Relaxed structures from a DFT study of these cases:
- H2O adsorbed on a full inhibitor layer of butyltrihydroxysilane (bound by Si(nBu)(OH)3 + OH* → SiC4H11O3* + H2O; 4.2 per nm²) on amorphous HfO2 with 6.7 OH per nm²
- the reaction C4H11O3Si* + H2O → Si(nBu)(OH)3 + OH* at a full inhibitor layer of butyltrihydroxysilane (bound by Si(nBu)(OH)3 + OH* → SiC4H11O3* + H2O; 4.2 per nm²) on amorphous HfO2 with 6.7 OH per nm²

They can include metastable forms and reference structures, such as a clean host or a free molecule. Learned potentials proposed many of the starting structures, and made any amorphous part.

A slab (C16H54Hf28O71Si4), relaxed in r2SCAN+rVV10 with the first 49 atoms held:
173
Lattice="11.0452 0 0 -0.3012 10.8186 0 0 0 35" pbc="T T F"
H 3.936 6.808 6
O 4.147 7.473 6.655
H 0.503 1.544 7.021
H 2.618 3.776 7.005
O 1.034 0.885 7.479
O 1.971 3.436 7.627
H 6.892 8.544 7.691
O 1.544 9.102 7.869
O 9.528 8.735 8.066
Hf 3.057 7.979 8.209
H 4.377 10.627 8.22
O 2.018 6.307 8.3
O 4.565 9.685 8.311
O 6.901 8.257 8.61
Hf -0.088 9.996 8.559
O 10.165 4.413 8.75
Hf 2.333 1.742 8.914
O 4.261 1.958 8.916
Hf 1.026 4.792 8.981
H 6.879 6.044 8.958
O 9.872 0.572 9.287
O 6.962 5.309 9.578
O 7.571 2.533 9.751
Hf 8.725 8.243 9.782
O 1.72 0.124 9.932
Hf 5.617 9.168 10.042
O 1.548 3.061 10.13
Hf 8.717 4.309 10.109
O 3.958 7.954 10.117
Hf 5.618 2.347 10.356
O 9.403 6.454 10.389
O 10.53 9.066 10.431
O 5.564 0.263 10.567
Hf 8.797 1.012 10.78
O 7.66 9.826 10.836
O 0.983 5.385 10.872
O 5.046 4.194 10.951
O 6.887 7.56 10.973
O 9.74 2.813 11.216
Hf 6.206 5.764 11.69
O 1.466 8.172 11.661
Hf 0.733 10.249 11.7
Hf -0.152 6.857 11.828
Hf 0.517 3.438 11.92
O 7.726 4.499 11.956
O 4.279 2.079 12.061
O 6.846 1.814 12.203
Hf 3.387 7.977 12.179
O 5.192 9.052 12.168
O 10.041 0.157 12.22
O 1.045 1.484 12.335
O 4.172 6.131 12.363
O 2.887 10.23 12.501
O 10.269 5.042 12.583
Hf 5.237 0.316 12.655
O 9.346 8.1 12.718
Hf 4.011 3.951 12.798
Hf 7.339 8.747 12.76
O 2.047 4.046 13.18
O 6.714 6.917 13.45
Hf 7.493 3.14 13.579
O 5.792 4.284 13.594
O 6.694 10.497 13.598
O 0.508 9.852 13.756
O 0.326 6.904 13.897
Hf 10.835 1.067 13.963
O 8.893 1.713 14.129
O -0.058 3.155 14.16
O 2.859 8.173 14.214
O 4.515 0.292 14.65
Hf 10.198 5.145 14.567
Hf 2.373 10.284 14.561
Hf 10.035 8.551 14.663
O 3.837 2.942 14.798
O 8.232 4.64 14.839
H 5.636 4.942 14.948
O 7.934 8.773 14.852
O 1.687 1.267 14.993
O 6.671 1.929 15.211
Hf 1.818 3.401 15.176
O 3.14 5.3 15.225
Hf 8.054 0.239 15.298
Hf 7.363 6.679 15.338
O 9.707 10.497 15.292
Hf 1.866 6.826 15.367
O 9.355 6.776 15.501
O 0.716 5.09 15.784
O 5.745 5.462 15.815
Hf 4.877 1.828 15.98
O 0.386 8.163 16.203
H 8.499 4.079 16.447
O 2.325 9.742 16.517
H 0.907 8.895 16.595
O 0.187 2.601 16.937
O 8.806 1.362 17.004
O 6.746 7.527 17.02
O 6.562 10.178 16.977
Hf 4.143 5.167 17.051
O 2.885 6.899 17.171
O 2.596 3.649 17.254
O 8.976 4.004 17.305
O 5.192 3.369 17.445
O 3.925 0.923 17.54
H 0.782 3.103 17.525
H 6.597 0.087 17.616
Si 9.702 2.546 17.611
H 9.376 9.119 17.622
H 2.915 2.861 17.721
H 2.988 7.592 17.838
H 7.549 1.55 17.911
Si 6.986 8.813 17.932
Si 2.659 10.505 17.898
H 0.625 0.207 18.114
O 6.642 1.487 18.352
C 8.74 8.939 18.496
H 7.755 4.213 18.62
H 8.887 6.777 18.687
Si 5.953 2.92 18.84
O 4.752 5.788 18.788
O 3.408 9.303 18.812
C 1.438 0.183 18.85
H 5.053 9.028 19.029
H 8.856 9.824 19.133
H 1.546 1.218 19.192
H 5.179 6.518 19.239
H 10.306 7.628 19.231
C 9.211 7.672 19.234
O 6 8.866 19.223
O 7.092 3.978 19.296
C 9.942 2.453 19.449
H 0.945 3.189 19.576
H 10.188 1.42 19.715
H 10.778 4.436 19.743
H 3.132 9.3 19.735
H 0.808 9.059 19.781
H 3.782 2.553 19.897
H 8.983 2.671 19.929
C -0.04 3.399 20.017
C 0.737 10.122 20.044
C 4.812 2.606 20.266
H 10.725 10.284 20.279
H 5.092 0.465 20.385
C 8.71 7.603 20.673
H 7.618 7.668 20.685
H 7.286 1.536 20.935
H 4.856 3.485 20.918
H 8.746 5.451 20.894
C 5.147 1.332 21.055
H 9.071 8.486 21.215
H 2.604 10.209 21.183
C 1.528 10.388 21.32
H 10.246 6.249 21.386
C 9.156 6.336 21.387
C 0.091 3.296 21.533
H 1.764 0.638 21.56
C 6.528 1.349 21.702
H 2.227 3.644 21.665
H 6.53 10.026 21.696
H 4.395 1.176 21.837
H 0.163 2.238 21.81
H 1.257 5.108 21.788
H 10.215 3.666 21.994
C 1.297 4.053 22.071
H 1.097 8.488 22.275
C 6.846 0.037 22.407
H 6.589 2.188 22.404
H 8.823 6.323 22.427
C 1.029 9.557 22.493
H -0.02 9.779 22.704
H 7.831 0.062 22.877
H 1.356 4.001 23.16
H 5.811 10.642 23.189
H 1.603 9.753 23.4

A slab (C16H54Hf28O71Si4), relaxed in r2SCAN+rVV10 with the first 49 atoms held:
173
Lattice="11.0452 0 0 -0.3012 10.8186 0 0 0 35" pbc="T T F"
H 3.936 6.808 6
O 4.146 7.474 6.655
H 0.503 1.544 7.021
H 2.618 3.776 7.005
O 1.034 0.885 7.479
O 1.971 3.436 7.627
H 6.892 8.544 7.691
O 1.544 9.102 7.87
O 9.528 8.735 8.066
Hf 3.057 7.979 8.209
H 4.377 10.627 8.22
O 2.018 6.307 8.3
O 4.565 9.685 8.312
O 6.901 8.256 8.61
Hf -0.088 9.996 8.558
O 10.165 4.413 8.75
Hf 2.333 1.742 8.914
O 4.261 1.958 8.916
Hf 1.026 4.792 8.981
H 6.879 6.044 8.958
O 9.872 0.572 9.287
O 6.962 5.309 9.578
O 7.57 2.533 9.751
Hf 8.725 8.243 9.782
O 1.72 0.124 9.932
Hf 5.617 9.168 10.042
O 1.548 3.061 10.13
Hf 8.717 4.309 10.109
O 3.958 7.954 10.117
Hf 5.618 2.347 10.356
O 9.403 6.454 10.39
O 10.53 9.066 10.431
O 5.564 0.263 10.567
Hf 8.797 1.012 10.78
O 7.66 9.826 10.836
O 0.983 5.385 10.872
O 5.046 4.194 10.951
O 6.887 7.56 10.973
O 9.74 2.813 11.216
Hf 6.206 5.764 11.69
O 1.466 8.172 11.661
Hf 0.732 10.249 11.7
Hf -0.152 6.857 11.828
Hf 0.517 3.438 11.92
O 7.726 4.499 11.956
O 4.279 2.08 12.061
O 6.846 1.814 12.203
Hf 3.387 7.977 12.179
O 5.192 9.052 12.168
O 10.04 0.158 12.221
O 1.045 1.482 12.336
O 4.175 6.131 12.363
O 2.884 10.226 12.5
O 10.268 5.043 12.581
Hf 5.238 0.316 12.653
O 9.346 8.1 12.719
Hf 4.012 3.953 12.798
Hf 7.339 8.747 12.76
O 2.048 4.043 13.172
O 6.716 6.917 13.454
Hf 7.495 3.141 13.58
O 5.794 4.287 13.598
O 6.694 10.497 13.597
O 0.506 9.851 13.756
O 0.326 6.905 13.9
Hf 10.834 1.068 13.963
O 8.893 1.717 14.131
O -0.058 3.157 14.152
O 2.856 8.167 14.215
O 4.512 0.283 14.642
Hf 10.198 5.148 14.564
Hf 2.369 10.277 14.562
Hf 10.035 8.552 14.665
O 3.836 2.941 14.791
O 8.237 4.635 14.847
H 5.656 4.932 14.945
O 7.932 8.775 14.854
O 1.685 1.266 14.999
O 6.666 1.928 15.211
Hf 1.814 3.401 15.168
O 3.127 5.292 15.214
Hf 8.054 0.239 15.298
Hf 7.362 6.69 15.348
O 9.707 10.499 15.29
Hf 1.866 6.827 15.381
O 9.352 6.778 15.504
O 0.709 5.09 15.788
O 5.755 5.451 15.82
Hf 4.87 1.814 15.967
O 0.384 8.166 16.207
H 8.474 4.093 16.473
O 2.335 9.731 16.513
H 0.903 8.896 16.602
O 0.155 2.631 16.933
O 8.802 1.366 17.003
Hf 4.148 5.138 17.035
O 6.747 7.538 17.031
O 6.572 10.191 16.97
O 2.596 3.624 17.232
O 2.893 6.863 17.183
O 5.193 3.345 17.447
O 8.91 4.001 17.351
O 3.98 0.876 17.539
H 0.75 3.143 17.511
H 6.605 0.083 17.621
Si 9.68 2.557 17.623
H 9.404 9.13 17.573
H 2.894 2.841 17.72
H 7.577 1.552 17.921
H 3.039 7.534 17.867
Si 7.011 8.829 17.936
Si 2.699 10.469 17.903
H 0.675 0.226 18.113
O 6.694 1.496 18.414
C 8.78 8.952 18.456
H 7.686 4.247 18.653
H 8.924 6.791 18.65
O 4.64 5.813 18.82
O 3.428 9.249 18.799
C 1.485 0.182 18.852
Si 5.933 2.891 18.852
H 5.116 8.935 19.082
H 8.907 9.838 19.09
H 1.614 1.213 19.198
H 10.352 7.639 19.173
C 9.257 7.687 19.191
O 6.077 8.952 19.25
O 6.979 4.061 19.304
H 5.484 5.637 19.251
C 9.936 2.469 19.459
H 0.951 3.167 19.546
H 10.17 1.435 19.735
H 10.811 4.442 19.705
H 3.147 9.214 19.719
H 0.814 9.064 19.778
H 3.761 2.457 19.881
H 8.987 2.705 19.952
C -0.022 3.407 19.997
C 0.761 10.127 20.043
C 4.782 2.559 20.265
H 10.751 10.308 20.274
H 5.151 0.434 20.423
C 8.771 7.623 20.635
H 7.68 7.695 20.658
H 4.776 3.447 20.907
H 8.808 5.471 20.863
H 7.289 1.611 20.985
C 5.16 1.313 21.078
H 9.142 8.507 21.17
H 2.629 10.193 21.174
H 10.311 6.269 21.341
C 9.221 6.359 21.35
C 1.556 10.376 21.32
C 0.132 3.33 21.512
H 1.796 0.623 21.571
H 2.27 3.674 21.61
C 6.53 1.399 21.744
H 1.31 5.142 21.711
H 0.207 2.276 21.805
H 6.619 10.091 21.761
H 4.404 1.139 21.853
H 10.264 3.71 21.982
C 1.348 4.094 22.018
H 1.118 8.467 22.253
H 6.544 2.246 22.439
H 8.895 6.347 22.392
C 6.896 0.109 22.465
C 1.054 9.533 22.484
H 0.007 9.759 22.699
H 7.877 0.179 22.94
H 1.419 4.066 23.106
H 5.865 10.69 23.244
H 1.631 9.715 23.392
